Calculated properties

GaIn2P3 [P3m1], +2% (0001) biaxial strain / DFT-PBE / E_strain 7.589 meV/atom / direction-averaged in-plane stress σ_ip (positive for tension) 2.530 GPa